First-principles data

[r2SCAN+rVV10] pristine Ru(0001), C atom (in C2H5N; bonded to 2 H and N, and to Ru of the surface) of the adsorbed product of the step NMe2* → MeN=CH2* + H* (earlier: NMe2 is adsorbed alone), coverage 0.99 × 10¹⁴ cm⁻² (remark: the product may have lower forms): C-H bond distance = 1.10 Å, C-N bond distance = 1.44 Å, r(C_ads–Ru_surf) = 2.12 Å, perpendicular height above the outermost heavy atom of the adsorbate-free substrate = 2.0 Å
[r2SCAN+rVV10] a-SiO2 (4.1 Si-CH3/nm²), surface C atom (bonded to 3 H, and to O of the adsorbate; 0.5 Å above the adsorbate-free surface's top heavy atom) beside reacted O2 (turned into CH3O2 (with CH3 from the slab, on Si)), coverage 0.69 × 10¹⁴ cm⁻² (remark: one small patch, and a learned potential made the glass; other products may be lower): C-H bond distance = 1.09 Å, substrate–adsorbate bond distance d(C–O) = 1.41 Å
[r2SCAN+rVV10] am-Al2O3 with a surface OH concentration of 7.2 per nm², C atom (bonded to 3 H and Si; one of 3 alike) of intact adsorbed SiMe3(OH), coverage 0.90 × 10¹⁴ cm⁻² (remark: one small patch, and a learned potential made the glass; the surface is metastable, as it has a lower form): C-H bond distance = 1.09 Å, C-Si bond distance = 1.86 Å, perpendicular height above the outermost heavy atom of the adsorbate-free substrate = 0.8 Å
[r2SCAN+rVV10] gaseous (cyclopentadienyl)tris(dimethylamido)zirconium (ZrCp(NMe2)3), C atom (bonded to H, 2 C and Zr; one of 5 alike), isolated molecule: C-H bond distance = 1.08 Å, r(C-C) = 1.41 Å, C-Zr bond distance = 2.57 Å
[r2SCAN+rVV10] β-Si3N4(0001) with 6.0 NH2 and 6.0 NH per nm², C atom (in C5H13O2Si; bonded to 3 H and O; 3.2 Å above the adsorbate-free surface's top heavy atom) of the adsorbed product of the step N-H* + Si(nPr)(OMe)3 → N-Si(nPr)(OMe)2* + MeOH, coverage 0.67 per nm² (remark: the product may have lower forms): C-H bond distance = 1.09 Å, C-O bond distance = 1.42 Å
[r2SCAN+rVV10] pristine Mo(110), C atom (bonded to H and 2 C, and to 3 Mo of the surface; one of 2 alike) of intact adsorbed RuCp2, coverage 0.89 × 10¹⁴ cm⁻² (remark: partly dissociated, with a bond stretched by over 18%): C-H bond distance = 1.13 Å, d_min(C–C) = 1.48 Å, max. C-C bond distance = 1.51 Å, closest C–Mo contact distance to the surface = 2.37 Å, longest C–Mo bond length to the surface = 2.59 Å, perpendicular height above the outermost heavy atom of the adsorbate-free substrate = 1.9 Å
[r2SCAN+rVV10] bare RuAl(110) surface, C atom (in C2H6Si; bonded to 3 H and Si; one of 2 alike) of reacted SiHMe3 (split into C2H6Si (on Ru), H (on Ru) and CH3 (on Ru)), coverage 1.00 × 10¹⁴ cm⁻² (remark: other products may be lower): C-H bond distance = 1.09 Å, C-Si bond distance = 1.89 Å, perpendicular height above the outermost heavy atom of the adsorbate-free substrate = 3.3 Å
[r2SCAN+rVV10] adsorbate-free cubic-phase TaN(100) with structural distortion, C atom (in C3H5O2; bonded to 3 H and C) of reacted EtCOOH (split into C3H5O2 (on Ta) and H (on Ta)), coverage 0.65 × 10¹⁴ cm⁻² (remark: the thin slab distorts; the surface is metastable, as it has a lower form; other products may be lower): C-H bond distance = 1.09 Å, r(C-C) = 1.52 Å, perpendicular height above the outermost heavy atom of the adsorbate-free substrate = 4.2 Å
[r2SCAN+rVV10] bare monoclinic-phase ZrO2 (-111) substrate, C atom (bonded to H and 2 C) of intact adsorbed acetylacetone (enol), coverage 0.75 × 10¹⁴ cm⁻² (remark: at best metastable, as a reacted form is lower): C-H bond distance = 1.08 Å, d_min(C–C) = 1.35 Å, max. C-C bond distance = 1.50 Å, perpendicular height above the outermost heavy atom of the adsorbate-free substrate = 2.0 Å
[r2SCAN+rVV10] bare NiSi (010) substrate (Pnma axes, b < a, c), C atom (bonded to 3 H and Si) of intact adsorbed SiMeCl3, coverage 0.89 × 10¹⁴ cm⁻² (remark: the thin slab distorts; the surface is metastable, as it has a lower form; at best metastable, as a reacted form is lower): C-H bond distance = 1.09 Å, C-Si bond distance = 1.86 Å, perpendicular height above the outermost heavy atom of the adsorbate-free substrate = 3.9 Å
[r2SCAN+rVV10] hydroxylated bixbyite Y2O3(111) surface with 3.1 bridging OH groups per nm², C atom (in C3H9Si; bonded to 3 H and Si; one of 3 alike) of the adsorbed product of the step O-H* + SiMe3(NMe2) → O-SiMe3* + HNMe2, coverage 0.52 × 10¹⁴ cm⁻² (remark: the product may have lower forms): C-H bond distance = 1.09 Å, C-Si bond distance = 1.87 Å, perpendicular height above the outermost heavy atom of the adsorbate-free substrate = 2.7 Å
[r2SCAN+rVV10] Si0.5Ge0.5(100)-2×1 with 1 ML of H (one on every dimer atom), C atom (in C4H10Al; bonded to 3 H and C; one of 2 alike) of reacted AlEt3 (split into C4H10Al (on Ge) and C2H5 (on Si)), coverage 0.82 × 10¹⁴ cm⁻² (remark: one random arrangement of the alloy; other products may be lower): C-H bond distance = 1.09 Å, r(C-C) = 1.54 Å, perpendicular height above the outermost heavy atom of the adsorbate-free substrate = 3.4 Å